Simulation summary

Calculations on the reaction Si3H8(g) → SiH(SiH3)2* + H* (dissociative adsorption) at two neighbouring rebonded atoms at a step's foot (bare Si and bare Si) on clean vicinal Si(001)-2×1 with rebonded SB steps (4.73 nm² cell) with RPBE//r2SCAN+rVV10 (remark: r2SCAN+rVV10 missed its lab check on barriers; a structure isn't fully relaxed; its electronic state is in doubt; other bonds change too; the steps were kept buckled, though a level form with spins is lower in some methods) yield a reverse reaction barrier, largest minimum-to-saddle-point rise of 1.88 eV.
Calculations on a Si dangling bond (backed by three Si) near the interface of HfO2 on Si(001) (0.7 Å into the Si from interface 2, the lower (001) face of Si against HfO2, total charge 0, reaction: Si• + H2O → Si-OH + H) with hybrid DFT (HSE06) (remark: one path at one site in one model; the bonds that change differ from those named; the released atom ends up bonded, not free; only one step of a longer route, starting from an intermediate; not checked against measurements) yield a reverse barrier of 1.71 eV.
With HSE06-D3(BJ)//r2SCAN+rVV10 with a CCSD(T) cluster correction, we obtain for the etch step (*O)SiF3 + HF(g) + NH3(g) → *OH + NH3(g) + SiF4(g) (HF breaking the last Si-O back bond, with NH3 as the proton's relay; once the site has reacted with 2 HF) on α-cristobalite SiO2(101) with 4.9 F per nm² (1.63 nm² cell) (remark: r2SCAN+rVV10 missed its lab check on barriers; a barrierless path may exist; a higher saddle may lie on the way; the saddle covers only a later part of the step; the saddle covers only part of the step) an energy barrier for the back reaction from the adsorbed product complex of 0.08 eV.
With DFT (r2SCAN), we obtain for a Ga dangling bond (backed by three N) near the interface of SiO2 on GaN(1-100) (0.7 Å into the GaN from interface 2, total charge 0, reaction: Ga• + H2O → Ga-OH + H) (remark: one path at one site in one model; a doubtful saddle; no saddle lies above both ends; not checked against measurements) a reverse barrier of 0.00 eV.
Calculations on the etch step *GaCl + HCl(g) → *GaCl-Cl + H (on 1 P), where Cl is shared with Ga (HCl splitting its H-Cl bond; once the site has reacted with 1 HCl) on clean GaP(110) (1.25 nm² cell) with RPBE//r2SCAN+rVV10 (remark: not checked against measurements; a higher saddle may lie on the way; the saddle covers only a later part of the step; the saddle covers only part of the step) yield a reverse barrier of 0.09 eV.